Calculated properties

DFT-PBEsol predicts that 3R-YCuO2 (+0.8% (0001) biaxial strain) (remark: doubtful) has an orientation-averaged phonon thermal conductivity at room temperature of 16.66 W/(m·K), a κph ∥ c at room temperature of 19.22 W/(m·K) and an average κL at room temperature (isotopically pure) of 16.90 W/(m·K).
DFT-PBEsol gives potassium yttrium ruthenium hydride (KYRuH6) (F-43m, no. 216) an electron effective mass m* of 0.69 m_e.
DFT-PBEsol gives ordered Ba0.25Ca0.75Ge2 (R32, no. 155) (-4.5% [0001] uniaxial strain, lateral dimensions fixed) a calculated band gap of 0.00 eV.
DD-RSH-CAM gives LiNO2 (Imm2) a calculated minimum direct energy gap of 6.905 eV.
DFT-r2SCAN predicts that calcium lead tungsten oxide (CaPbWO6) (P312, no. 149) has an orientationally averaged effective hole mass (harmonic average) of 4.029 m_e.
DFT-r2SCAN predicts that In3Al2P2Sb3 (R3m) has a ρ of 4.745 g/cc, an average distance from each atom to its closest neighbor of 2.607 Å, a cell parameter a of 4.320 Å, a unit cell dimension c of 53.63 Å and a mean distance d_avg of the 4 nearest atoms from the P site of 2.545 Å.
MACE-MPA-0 (machine-learned potential) predicts that intermetallic Ir2CuZn (P4mm, no. 99) (+1.5% uniaxial strain parallel to [100]) has a minimum optical phonon frequency ω_min at the Γ point (imaginary modes negative) of 106.1 cm⁻¹.
DFT-HSE06 predicts that Cu2HgSiSTe2Se (Cm, no. 8) has a V/N of 24.8 A^3/atom.
DFT-HSE06 gives SrV2O6 (C2/m) (at 6 GPa) a calculated minimum direct energy gap of 4.075 eV.
HSEsol gives calcium tin selenide (Ca3SnSe4) (P4/mmm, no. 123) (-2.4% (001) biaxial strain) a calculated band gap of 0.35 eV.
DFT-PBEsol gives Zn6SSe5 (P3m1) a static dielectric constant ε0 of 9.9.
rev-vdW-DF2 predicts that WSTe (R3m, no. 160) (at 1 GPa) has a minimum optical phonon frequency ω_min at the Γ point (imaginary modes negative) of 151.7 cm⁻¹, an orientation-averaged phonon thermal conductivity at room temperature of 28.60 W/(m·K), an in-plane (⊥ c) lattice thermal conductivity at room temperature of 40.55 W/(m·K), a κph ∥ c at room temperature of 4.687 W/(m·K) and an average κL at room temperature (isotopically pure) of 30.36 W/(m·K).